{"formula": "ZnInAlTe2Se2", "sg": "P1, triclinic", "xc": "r2SCAN and r2SCAN+rVV10", "highest polar longitudinal frequency [cm-1]": 367}
{"formula": "bismuth oxide", "sg": "Pbcn, orthorhombic", "xc": "r2SCAN meta-GGA", "highest polar longitudinal frequency [cm-1]": 595}
{"formula": "ZnCoTeO6", "sg": "P-31c, trigonal", "xc": "r2SCAN+U and HSE06", "highest polar longitudinal frequency [cm-1]": 733}
{"formula": "Zn2GeSiAs4", "sg": "I-4, tetragonal", "xc": "r2SCAN meta-GGA", "highest polar longitudinal frequency [cm-1]": 391}
{"formula": "wadeite (K2ZrSi3O9)", "xc": "r2SCAN meta-GGA", "highest polar longitudinal frequency [cm-1]": 1128}
{"formula": "niobium iron antimonide half-Heusler", "xc": "r2SCAN meta-GGA", "highest polar longitudinal frequency [cm-1]": 358}
{"formula": "TmBi2O4I", "sg": "P4/mmm, tetragonal", "xc": "r2SCAN meta-GGA", "highest polar longitudinal frequency [cm-1]": 530}
{"formula": "Ni(N2H4)3(NO3)2", "sg": "P-3c1, trigonal", "xc": "r2SCAN+rVV10 and HSE06", "highest polar longitudinal frequency [cm-1]": 3452}
{"formula": "Ba7MnFe6F34", "sg": "C2/m, monoclinic", "xc": "r2SCAN+U and HSE06", "highest polar longitudinal frequency [cm-1]": 584}
{"formula": "Zn4P6N12Se", "sg": "I-43m", "xc": "r2SCAN meta-GGA", "highest polar longitudinal frequency [cm-1]": 1147}
{"formula": "potassium hexacyanoplatinate(IV)", "sg": "P-31m, trigonal", "xc": "r2SCAN meta-GGA", "highest polar longitudinal frequency [cm-1]": 2247}
{"formula": "Cu2Mn3O8", "sg": "C2/m, monoclinic", "xc": "r2SCAN+U and HSE06", "highest polar longitudinal frequency [cm-1]": 717}
{"formula": "IrPTe", "sg": "Pbca, orthorhombic", "xc": "r2SCAN meta-GGA", "highest polar longitudinal frequency [cm-1]": 408}
{"formula": "CaAlO(BO3)", "sg": "Ccc2", "xc": "r2SCAN meta-GGA", "highest polar longitudinal frequency [cm-1]": 1389}
{"formula": "Ca2Mg(BO3)2", "sg": "C2/m", "xc": "r2SCAN meta-GGA", "highest polar longitudinal frequency [cm-1]": 1440}
{"formula": "Rb2PbO3", "sg": "Cmc21, orthorhombic", "xc": "r2SCAN meta-GGA", "highest polar longitudinal frequency [cm-1]": 615}
{"formula": "TlBa2(OH)7", "sg": "C2/c, monoclinic", "xc": "r2SCAN meta-GGA", "highest polar longitudinal frequency [cm-1]": 3778}
{"formula": "SrBiCuS3", "sg": "P21/m", "xc": "r2SCAN meta-GGA", "highest polar longitudinal frequency [cm-1]": 286}
{"formula": "GST124", "sg": "Pbam, orthorhombic", "xc": "r2SCAN and r2SCAN+rVV10", "highest polar longitudinal frequency [cm-1]": 185}
{"formula": "SbSiTe3", "sg": "R-3, rhombohedral", "xc": "r2SCAN and r2SCAN+rVV10", "highest polar longitudinal frequency [cm-1]": 352}
{"formula": "Sr2CoSi2O7", "sg": "P-421m, tetragonal", "xc": "r2SCAN+U and HSE06", "highest polar longitudinal frequency [cm-1]": 1070}
{"formula": "CuInZrSe2S", "sg": "Cmcm, orthorhombic", "xc": "r2SCAN meta-GGA", "highest polar longitudinal frequency [cm-1]": 297}
{"formula": "lithium hexahydridoplatinate(IV)", "sg": "Fm-3m, cubic", "xc": "r2SCAN meta-GGA", "highest polar longitudinal frequency [cm-1]": 1950}
{"formula": "Sb2OSe2", "sg": "C2/m, monoclinic", "xc": "r2SCAN and r2SCAN+rVV10", "highest polar longitudinal frequency [cm-1]": 620}
{"formula": "MoTeS", "sg": "R3m", "xc": "r2SCAN and r2SCAN+rVV10", "highest polar longitudinal frequency [cm-1]": 417}
{"formula": "Dy3NiGaS7", "sg": "P63", "xc": "r2SCAN and HSE06", "highest polar longitudinal frequency [cm-1]": 406}
{"formula": "Ca4Ta2O9", "sg": "P-3c1, trigonal", "xc": "r2SCAN meta-GGA", "highest polar longitudinal frequency [cm-1]": 764}
{"formula": "CALYO", "sg": "I4mm, tetragonal", "xc": "r2SCAN meta-GGA", "highest polar longitudinal frequency [cm-1]": 867}
{"formula": "Ag2InGaSe4", "sg": "I-4, tetragonal", "xc": "r2SCAN and r2SCAN+rVV10", "highest polar longitudinal frequency [cm-1]": 256}
{"formula": "CaCu3O4", "sg": "Cmmm, orthorhombic", "xc": "r2SCAN and HSE06", "highest polar longitudinal frequency [cm-1]": 702}
{"formula": "BaMo2O3(PO4)(P2O7)", "sg": "Cc, monoclinic", "xc": "r2SCAN+U and HSE06", "highest polar longitudinal frequency [cm-1]": 1227}
{"formula": "BaVSi2O7", "sg": "Cmcm, orthorhombic", "xc": "r2SCAN+U and HSE06", "highest polar longitudinal frequency [cm-1]": 1283}